K2VBr6, thin film exposing the (111) face, around 12 Å in thickness, indices relative to the ordered structure's axes, outermost K exchanged for Ag by DFT-PBEsol -> net magnetic moment μ 0.11 Bohr magnetons per atom
Ti2PdCu2Zn2 (10-11) surface in R-3m, no. 166, 10.8 Å thick by DFT-r2SCAN -> net magnetic moment μ 0.31 Bohr magnetons per atom
B1 plutonium monotelluride (110) surface, 6.5 Å thick by DFT-PBEsol -> net magnetic moment μ 3.00 Bohr magnetons per atom
Li2TlMnBr6 in P-1, (100) surface, 15.6 Å film by HSEsol -> net magnetic moment μ 0.40 Bohr magnetons per atom
Mn2PtPd in Pmmm, no. 47 by PBEsol+SOC (remark: not the ground state) -> net magnetic moment μ 2.18 Bohr magnetons per atom
PtFeO2, thin film exposing the (11-20) face, around 8 Å in thickness, indices relative to the ordered structure's axes, outermost Fe exchanged for Cr by DFT-r2SCAN -> net magnetic moment μ 0.69 Bohr magnetons per atom
VRu3Ge2 (101) surface in P4/mmm, no. 123, 11.3 Å thick by DFT-PBEsol -> net magnetic moment μ 0.00 Bohr magnetons per atom
CsInVCl6 in P312, (11-20) surface, 13.0 Å film by TASK (remark: not the ground state) -> net magnetic moment μ 0.33 Bohr magnetons per atom